Task: estimate the HSE06 result for O on P's site next to a vacancy of Ga in zinc-blende GaP (F-43m) (charge -1, spin 1/2, about C1 symmetry, nucleus: P with 4 Ga at 2.36 to 2.41 Å, 7.44 Å from the atom with the most spin).
Answer: net spin on the atom (in its Voronoi cell) 0.032 electrons, net s spin on the atom (in its PAW sphere) 0.002 electrons and net p spin on the atom (in its PAW sphere) 0.019 electrons